First-principles data

crystal, space group, theory, remark, transverse speed of sound in a polycrystal [km/s], elastic Debye temperature [K]
CaMg2S3, #12, r2SCAN, -, 4.276, 524.4
MnIr2In4, R-3m, PBEsol, not the ground state, 1.798, 228.8
LuSc2InN4, #10, PBEsol, -, 4.200, 604.0
TiV2W, #71, PBEsol, -, 2.677, 367.5
AuAg, #11, PBEsol, -, 1.556, 204.3
V5ReFe4, P4/mmm, rVV10, -, 3.036, 436.1
Li2InBS4, #39, PET-MAD-S 1.6 (machine-learned potential), -, 2.919, 362.4
B2AsP, #115, PBEsol, -, 5.841, 821.2